Calculated properties

rhombohedral V2IrC (R3m, No. 160) by r²SCAN+D3(BJ)-ATM+SOC => D(E) averaged from about 0.2 eV below to about 0.2 eV above EF 0.496 states/eV per atom, ⟨vF⟩ 3.152 10⁵ m/s
monoclinic ScTl2BiS4 (P2/m, No. 10), neutral point defect H_i, 32-atom supercell, referenced to the pure elements by optB88-vdW (remark: doubtful: it includes the strain energy of another functional's geometry) => E_form 1.63 eV
tetragonal Mg3Pd2In(110) (P4/mmm, No. 123), 4.4 Å thin film by PBEsol => WF 3.91 eV
tetragonal Mg2TiAu3(101) (P4/mmm, No. 123), 6.0 Å thin film by r2SCAN => WF 3.84 eV
orthorhombic lithium orthoniobate (Pmn2_1, No. 31) by HSE06 => heat of formation -2.50 eV per atom
orthorhombic In2CrTeO8(010) (Cmmm, No. 65), 3.4 Å thin film by PBEsol => net magnetization 0.17 μB/atom
hexagonal Y3NiIn5(10-10) (P-62m, No. 189), 19.1 Å thin film by r2SCAN => D(E) averaged from about 0.2 eV below to about 0.2 eV above EF 0.446 states/eV per atom
Sr4SbTe3 (Pm-3m) by r2SCAN => a 6.712 angstrom
monoclinic Cd3Zn2Se4Te (Cm, No. 8) by optB88-vdW => calculated occupied-unoccupied gap 0.000 eV
orthorhombic ZrNb2C3(010) (Immm, No. 71), 6.8 Å thin film by PBEsol => γ_surf 1.65 J/m^2
orthorhombic bismuth tetroxide (Pnna, No. 52), point defect N_O (2-fold site), sublattice concentration 1/32 by PBEsol => net spin magnetization integrated over the cell 1 μB, max. atomic spin moment ms 0.722 μB
monoclinic In3GaAl8As12 (Cm, No. 8) by r²SCAN-L (remark: doubtful: it includes the strain energy of another functional's geometry) => heat of formation -0.52 eV per atom
monoclinic CuIn2S2Se2 (C2, No. 5), neutral point defect Va_Se, 35 atoms per supercell by HSE06 => D(E) averaged from about 0.4 eV below to about 0.4 eV above EF 0.434 states/eV per atom
tetragonal Hg2SiS4(101) (I-42m, No. 121), 15.1 Å thin film by PBEsol => EA 4.73 eV
monoclinic RuCo4Rh4 (Cm, No. 8) by TM => D(E) averaged from about 0.4 eV below to about 0.4 eV above EF 1.395 states/eV per atom, spin polarisation in the vicinity of the Fermi level -10.15 %, max. atomic spin moment ms 1.572 μB
monoclinic CaMgAuIn(110) (C2/m, No. 12), 12.4 Å thin film by r2SCAN => γ_surf 0.98 J/m^2
tetragonal ordered Sn0.1Ge0.3Si0.6 (I-4m2, No. 119), neutral point defect Ge_i, 30-atom supercell, referenced to the pure elements by r²SCAN+SOC (remark: doubtful: it includes the strain energy of another functional's geometry) => E_form 3.91 eV
VW4Si3 (I4/mcm) by HSE06 => calculated electronic band gap 0.00 eV
germanium monosulfide, neutral point defect Va_S in a sheet, 32 atoms per supercell by r2SCAN => calculated largest energy gap near the Fermi level 1.484 eV, calculated occupied-unoccupied gap 1.484 eV
rock-salt ScS (Fm-3m), Nb substituting for Sc, 1 in 16 by HSE06 => D(E) averaged from about 0.4 eV below to about 0.4 eV above EF 0.446 states/eV per atom
orthorhombic Ca5InSi2 (Fmmm, No. 69), neutral point defect Va_Ca (14-fold site), 32-atom supercell, referenced to the pure elements by PET-OMAD-S (machine-learned potential) => E_form 1.86 eV
tetragonal SrAgCuGe2 (I-4m2, No. 119), neutral point defect Va_Sr, 25 atoms per supercell by r2SCAN => average outward displacement of the defect's nearest neighbors -0.016 angstrom, largest atomic shift in the host crystal 0.053 angstrom
trigonal KNiIrCl6 (P312, No. 149), neutral point defect H_i, 27 atoms per supercell by optB88-vdW => net spin magnetization integrated over the cell 5 μB, max. atomic spin moment ms 1.422 μB
tetragonal ordered ZnS0.25Te0.75(100) (I-42m, No. 121), 5.9 Å thin film by PBEsol => γ_surf 0.28 J/m^2
rhombohedral CaGe2P2 (R-3m, No. 166), point defect Sb_Ge, sublattice concentration 1/14 by r2SCAN => D(E) averaged from about 0.4 eV below to about 0.4 eV above EF 0.184 states/eV per atom
tetragonal SrHfIr2Al (I-4m2, No. 119), point defect Ta_Hf, sublattice concentration 1/5 by r²SCAN+SOC => D(E) averaged from about 0.4 eV below to about 0.4 eV above EF 0.514 states/eV per atom
orthorhombic V3C(100) (Pmmn, No. 59), 4.1 Å thin film by HSE06 => WF 4.41 eV
rhombohedral YInSe2 (R-3m, No. 166), point defect Ba_Y, sublattice concentration 1/7 by r2SCAN => substitution energy 1.20 eV
Sc3Cu3SiGe2 (P31m), Pt substituting for Cu, 1 in 9 by vdW-DF-C09 => D(E) averaged from about 0.4 eV below to about 0.4 eV above EF 0.306 states/eV per atom
trigonal Co4NiCu(11-20) (P3m1, No. 156), 6.1 Å thin film by vdW-DF => D(E) averaged from about 0.2 eV below to about 0.2 eV above EF 1.088 states/eV per atom, spin polarisation in the vicinity of the Fermi level -77.24 %, max. atomic spin moment ms 1.909 μB
rhombohedral AlSnS2 (R-3m, No. 166) by r²SCAN+SOC => D(E) averaged from about 0.4 eV below to about 0.4 eV above EF 0.178 states/eV per atom
monoclinic ScIn3S6 (P2_1/m, No. 11), neutral point defect Va_In (site 2 of 3), 40-atom supercell, referenced to the pure elements by PET-OMat-S (machine-learned potential) => E_form 2.37 eV